First-principles data

With PBEsol, we obtain for the (010) face of CoPtCu₅ in Cm (slab thickness = 6.5 Å) a surface energy of 2.0 J/m2. With LDA, we obtain for a 2D slab of GeBi₂Te₄ in R3̄m (number of layers: 2) an electron affinity of 4.4 eV.